Simulation summary

crystal & system & functional & remark & log10 of the rate of crossing the barrier in s⁻¹ (from the gas at 1 Torr, per free site, 150 °C) & log10 of the rate of crossing the barrier in s⁻¹ (from the gas at 1 Torr, per free site, 250 °C) & log10 of the rate of crossing the barrier in s⁻¹ (from the gas at 1 Torr, per free site, 350 °C) & log10 of the rate constant of crossing the barrier in s⁻¹ (from the adsorbed state, 150 °C) & log10 of the rate constant of crossing the barrier in s⁻¹ (from the adsorbed state, 250 °C) & log10 of the rate constant of crossing the barrier in s⁻¹ (from the adsorbed state, 350 °C) \\
\hline
a-SiO2 with 4.1 F/nm² & ligand transfer F* + AlCl(CH3)2 → Cl* + AlF(CH3)2, which hands Cl to a top Si atom (originally bonded to 3 O and 1 F), cell area 1.45 nm² & transition-state theory on HSE06-D3(BJ)//r2SCAN+rVV10 & r2SCAN+rVV10 missed its lab check on barriers; a higher saddle may lie on the way; one patch of a glass that a learned potential made; the products lie above the transition state & -3.9 & -3.2 & -2.6 & -1.0 & 1.4 & 3.1 \\